compound & space group & system & theory & remark & workfunction [eV] & expt. \\
\hline
Sc₂AuGa₃(11-20) surface & P3m1 & 10.8 Å film & r2SCAN+SOC & - & 4.33 & - \\
Ti₄CoZn₃(1 1 0) surface & P4/mmm & 6.4 Å film & GGA-PBEsol & - & 4.29 & - \\
Ti2MoAu & Fm-3m & (110) surface, 8.9 Å film & r2SCAN+SOC & - & 4.53 & - \\
L12 TiAl3 & Pm-3m & (111) surface, 11.4 Å film & LDA & - & 4.62 & - \\
MgHf₄Zn₅(1 1 0) surface & P4/mmm & 6.9 Å film & HSE06 & - & 4.18 & - \\
ZrIrPdAl(1 1 0) surface & F-43m & 4.5 Å film & HSE06 & - & 3.78 & - \\
Ni₅SnSe₂ & I4/mmm & two-dimensional crystal, 2 layers & HSE06 & - & 5.07 & - \\
BaLaPd₂Sb₂(11-20) surface & P-3m1 & 6.8 Å film & HSE06 & - & 3.95 & - \\
Sr₂CoPtO₆(1 0 0) surface & I4/m & 5.2 Å film & LDA & - & 5.31 & - \\
BaIrIn2 & R3m & (11-20) surface, 7.0 Å film & HSE06 & - & 2.63 & - \\
Ni3N & P6322 & (11-20) surface, 4.5 Å film & r2SCAN+rVV10 & - & 4.71 & - \\
YAuCuSi₂ & - & film with its surfaces parallel to the (100) planes, about 10 Å thick, with Ag for the outermost Au & r²SCAN & - & 4.21 & - \\
LaPtGa₂Al(1 0 0) surface & Imm2 & 17.0 Å film & r²SCAN & - & 4.05 & - \\
ZrTeS₄ & - & neutral vacancy on the Te sublattice in a sheet, 36-atom cell & GGA-PBEsol & doubtful & 6.35 & - \\
Ta₄WCr(1 1 0) surface & P4/mmm & 9.0 Å film & GGA-PBEsol & - & 4.73 & - \\
Sc₄PtCu₂Ga(10-10) surface & R-3m & 5.3 Å film & HSE06 & - & 3.42 & - \\
Fe3Ga2 & - & (10-11) film, about 8 Å thick, with Ru for the outermost Fe & GGA-PBEsol & - & 4.66 & - \\
Ge3SiC4 & Cm & (010) surface, 13.0 Å film & GGA-PBEsol & - & 4.82 & - \\
PtPd₈Sn₂ & - & film with its surfaces parallel to the (001) planes, about 12 Å thick (on the ordered crystal's own axes) & GGA-PBEsol & - & 4.90 & - \\
Fe₂TlSe₂(1 0 0) surface & I4/mmm & 5.4 Å film & r²SCAN & - & 4.28 & - \\
ScNi₂Al₂(1 0 0) surface & P4/nmm & 5.7 Å film & HSE12s & - & 4.18 & - \\
Li₂CuSn₂ & - & film with its surfaces parallel to the (001) planes, about 10 Å thick, with Ag for the outermost Li & HSE06 & - & 4.50 & - \\
TiBi₂(1 0 0) surface & Fddd & 7.2 Å film & r2SCAN+SOC & - & 4.19 & - \\
ThSi2-type uranium disilicide(1 0 0) surface & - & 3.8 Å film & r²SCAN & - & 3.25 & USi2 (phase not stated): work function = 3 eV (thermionic emission) \\